Simulation summary

Compound; Case; Method; Surface formation energy [J/m2]
1T-palladium ditelluride; (101̄0)-oriented surface, 7.1 Å film; PET-MAD-S 1.6 (machine-learned potential); 0.24